First-principles data

We ran transition-state theory on rev-vdW-DF2//r2SCAN+rVV10 on the reaction SiPh(OMe)3 → SiPh(OMe)2* + OMe* (SiPh(OMe)3 = trimethoxy(phenyl)silane) on amorphous HfO2 with 6.7 OH per 100 Å² of surface (at a gas pressure of 10 Pa, in a 1.19 nm² simulation cell) (remark: this method missed its lab check on sticking probabilities; a lower path may exist; a proton moves first, over the path's highest saddle; includes a surface proton's move; one patch of a glass that a learned potential made; other bonds change too; the product can fall back, so it assumes a further step that takes 1 s) and found that its common logarithm of the net per-site reaction rate in s⁻¹ at 150 °C, competition from other reactions ignored is -1.5, its common logarithm of the net per-site reaction rate in s⁻¹ at 250 °C, competition from other reactions ignored is -4.4, its common logarithm of the net per-site reaction rate in s⁻¹ at 350 °C, competition from other reactions ignored is -6.4 and its common logarithm of the net per-site reaction rate in s⁻¹ at 450 °C, competition from other reactions ignored is -7.8.

When the reaction N-H* + Ru(dmpd)2 → N-Ru(dmpd)* + Hdmpd (Ru(dmpd)2 = bis(2,4-dimethylpentadienyl)ruthenium) at a full inhibitor layer of acetic acid (bound by AcOH + NH2* → C2H3O2* + NH3; 4.3 per nm²), less one molecule per cell, on a-Si3N4 surface bearing 4.3 NH2 groups and 4.3 NH groups per nm² (at a gas pressure of 10 Pa, in a 1.16 nm² simulation cell) is calculated with transition-state theory on rev-vdW-DF2//r2SCAN+rVV10 (remark: not checked against measurements; a spectator ligand has slipped on or left its metal; its edge-sharing tetrahedra may be unusually reactive; one patch of a glass that a learned potential made; the slab has a lower form; with estimated vibrations), the common logarithm of the net per-site reaction rate in s⁻¹ at 150 °C, competition from other reactions ignored is -29.7, the common logarithm of the net per-site reaction rate in s⁻¹ at 250 °C, competition from other reactions ignored is -24.5 and the common logarithm of the net per-site reaction rate in s⁻¹ at 350 °C, competition from other reactions ignored is -20.9.

We ran transition-state theory on HSE06-D3(BJ)//r2SCAN+rVV10 on the reaction [C2H3O2]* + Ru(tmm)(CO)3 → [C2H3O2]Ru(tmm)(CO)2* + CO (Ru(tmm)(CO)3 = tricarbonyl(trimethylenemethane)ruthenium) at a full inhibitor layer of acetic acid (bound by AcOH + OH* → C2H3O2* + H2O; 5.4 per nm²) on amorphous Al2O3 with 7.2 OH per 100 Å² of surface (at a gas pressure of 10 Pa, in a 1.11 nm² simulation cell) (remark: not checked against measurements; an unconfirmed saddle; one patch of a glass that a learned potential made; the reference layer relaxed to a lower form; the slab has a lower form; with estimated vibrations) and found that its common logarithm of the net per-site reaction rate in s⁻¹ at 150 °C, competition from other reactions ignored is -17.0, its common logarithm of the net per-site reaction rate in s⁻¹ at 250 °C, competition from other reactions ignored is -14.1 and its common logarithm of the net per-site reaction rate in s⁻¹ at 350 °C, competition from other reactions ignored is -12.1.

When the reaction O-H* + Hf(NMe2)4 → O-Hf(NMe2)3* + HNMe2 (Hf(NMe2)4 = tetrakis(dimethylamido)hafnium) at a full inhibitor layer of butanethiol (bound by BuSH + OH* → C4H9S* + H2O; 3.0 per nm²) on hydroxylated m-ZrO2(-111) with 4.5 × 10¹⁴ bridging OH/cm² (at a gas pressure of 10 Pa, in a 1.33 nm² simulation cell) is calculated with transition-state theory on optB88-vdW//r2SCAN+rVV10 (remark: not checked against measurements; with estimated vibrations), the common logarithm of the net per-site reaction rate in s⁻¹ at 150 °C, competition from other reactions ignored is -11.7, the common logarithm of the net per-site reaction rate in s⁻¹ at 250 °C, competition from other reactions ignored is -11.0 and the common logarithm of the net per-site reaction rate in s⁻¹ at 350 °C, competition from other reactions ignored is -10.5.

When the reaction HfCp(NMe2)3 → C11H22HfN3* + H* (by C-H scission; HfCp(NMe2)3 = (cyclopentadienyl)tris(dimethylamido)hafnium) at a full inhibitor layer of pyrrole (bound by pyrrole → C4H4N* + ½ H2; 4.7 per nm²) on bare W(110) (1.48 nm² cell, gas at 10 Pa) is calculated with transition-state theory on r2SCAN+rVV10 (remark: not checked against measurements; a product has no bond to the surface, and might desorb; assumes that the H is carried off; with estimated vibrations), the common logarithm of the net per-site reaction rate in s⁻¹ at 150 °C, competition from other reactions ignored is -16.2, the common logarithm of the net per-site reaction rate in s⁻¹ at 250 °C, competition from other reactions ignored is -14.5 and the common logarithm of the net per-site reaction rate in s⁻¹ at 350 °C, competition from other reactions ignored is -13.3.

When the reaction MoCl5 → MoCl5* (between the inhibitors) at a full inhibitor layer of butanal (bound by butanal → C4H7O* + ½ H2; 3.8 per nm²) on bare Ru(0001) slab (at a gas pressure of 10 Pa, in a 1.57 nm² simulation cell) is calculated with transition-state theory on rev-vdW-DF2//r2SCAN+rVV10 (remark: not checked against measurements; from a constrained structure, not a true saddle; the adsorbed precursor is ionized, so this holds only at about one per cell; the product can fall back, so it assumes a further step that takes 1 s; the top may be a constrained point on the way into the layer; with estimated vibrations), the common logarithm of the net per-site reaction rate in s⁻¹ at 250 °C, competition from other reactions ignored is 0.2, the common logarithm of the net per-site reaction rate in s⁻¹ at 400 °C, competition from other reactions ignored is -3.0 and the common logarithm of the net per-site reaction rate in s⁻¹ at 550 °C, competition from other reactions ignored is -5.0.

We ran transition-state theory on rev-vdW-DF2//r2SCAN+rVV10 on the reaction O-[C5H13O2Si]* + HfI4 → O-HfI3* + [C5H13O2Si]I at a full inhibitor layer of trimethoxy(propyl)silane (bound by Si(nPr)(OMe)3 + H* → SiC5H13O2* + CH4O; 2.8 per nm²), less one molecule per cell, on amorphous SiO2 with 4.1 OH per nm² (1.45 nm² cell, gas at 10 Pa) (remark: not checked against measurements; one patch of a glass that a learned potential made; the slab has a lower form; with estimated vibrations) and found that its common logarithm of the net per-site reaction rate in s⁻¹ at 150 °C, competition from other reactions ignored is -12.7, its common logarithm of the net per-site reaction rate in s⁻¹ at 250 °C, competition from other reactions ignored is -10.4 and its common logarithm of the net per-site reaction rate in s⁻¹ at 350 °C, competition from other reactions ignored is -8.9.

We ran transition-state theory on r2SCAN+rVV10 on the reaction Ta(NMe2)5 → Ta(NMe2)4* + NMe2* (Ta(NMe2)5 = pentakis(dimethylamido)tantalum) at a full inhibitor layer of acetylacetone (enol) (bound by Hacac → C5H7O2* + ½ H2; 2.7 per nm²), less one molecule per cell, on bare Cu(111) slab (at a gas pressure of 10 Pa, in a 1.48 nm² simulation cell) (remark: not checked against measurements; an unconfirmed saddle; the inhibitors move aside, over an unknown barrier; the product can fall back, so it assumes a further step that takes 1 s; with estimated vibrations) and found that its common logarithm of the net per-site reaction rate in s⁻¹ at 150 °C, competition from other reactions ignored is -22.2, its common logarithm of the net per-site reaction rate in s⁻¹ at 250 °C, competition from other reactions ignored is -20.8 and its common logarithm of the net per-site reaction rate in s⁻¹ at 350 °C, competition from other reactions ignored is -19.9.

When the reaction [CH3S]* + Mo(CO)6 → [CH3S]Mo(CO)5* + CO at a full inhibitor layer of methanethiol (bound by MeSH → CH3S* + ½ H2; 7.8 per nm²) on bare Mo(110) slab (at a gas pressure of 10 Pa, in a 1.54 nm² simulation cell) is calculated with transition-state theory on optB88-vdW//r2SCAN+rVV10 (remark: not checked against measurements; a product has no bond to the surface, and might desorb; from a constrained structure, not a true saddle; with estimated vibrations), the common logarithm of the net per-site reaction rate in s⁻¹ at 150 °C, competition from other reactions ignored is -20.8, the common logarithm of the net per-site reaction rate in s⁻¹ at 250 °C, competition from other reactions ignored is -17.5 and the common logarithm of the net per-site reaction rate in s⁻¹ at 350 °C, competition from other reactions ignored is -15.3.

When the reaction HCOOH → CHO2* + H* (by C-H scission, on the surface's metal atoms) on TiN (100), bare (at a gas pressure of 10 Pa, in a 1.16 nm² simulation cell) is calculated with transition-state theory on rev-vdW-DF2//r2SCAN+rVV10 (remark: this method missed its lab check on sticking probabilities; assumes that the H is carried off; with estimated vibrations), the common logarithm of the net per-site reaction rate in s⁻¹ at 150 °C, competition from other reactions ignored is -2.2, the common logarithm of the net per-site reaction rate in s⁻¹ at 250 °C, competition from other reactions ignored is -1.7, the common logarithm of the net per-site reaction rate in s⁻¹ at 350 °C, competition from other reactions ignored is -1.5 and the common logarithm of the net per-site reaction rate in s⁻¹ at 450 °C, competition from other reactions ignored is -1.2.